{"compound": "Pca2_1 Hf0.5Zr0.5O2 (011) slab in vacuum (8 cation layers)", "system": "P ∥ c, alternating Hf/Zr planes, 2 H2O(ads)/37 Å² on each face", "method": "r²SCAN+rVV10", "remark": "not checked against measurements; it may have no barrier to the lower form; only metastable", "average M–O_2c bond length on the negative polar face [Å]": 2.04, "average Bader charge of O bonded to 2 cations at the negative polar face [e]": -1.29, "average M–O_3c bond length on the negative polar face [Å]": 2.09, "average Bader charge of O bonded to 3 cations at the negative polar face [e]": -1.30, "mean M–(μ_1-OH) distance on the P− side [Å]": 2.06, "average Bader charge q_B of OH attached to 1 cation on the negatively polarised face [e]": -0.68}
{"compound": "Pca2_1 HfO2 (011) slab in vacuum (6 cation layers)", "system": "polar c axis, 1 O²⁻ moved from the negative face to the positive face per 1×2 surface supercell of 74 Å²", "method": "r²SCAN+rVV10", "remark": "not checked against measurements", "average bond length of 2-fold coordinated O at the positive polar surface [Å]": 2.00, "mean Bader partial charge on oxygen atoms bridging 2 cations at the face toward which the polarization points [e]": -1.29, "average bond length of 3-fold coordinated O at the positive polar surface [Å]": 2.12, "mean Bader partial charge on oxygen atoms bridging 3 cations at the face toward which the polarization points [e]": -1.31}
{"compound": "a free-standing (110) film of 8 cation layers cut from monoclinic (P21/c) ZrO2", "system": "at +3% biaxial strain, bare", "method": "r²SCAN+rVV10", "remark": "not checked against measurements", "average bond length d_avg of surface O coordinated to 2 metal atoms [Å]": 2.00, "mean Bader charge q_B of μ_2-O at the surface [e]": -1.25, "average bond length d_avg of surface O coordinated to 3 metal atoms [Å]": 2.14, "mean Bader charge q_B of μ_3-O at the surface [e]": -1.32}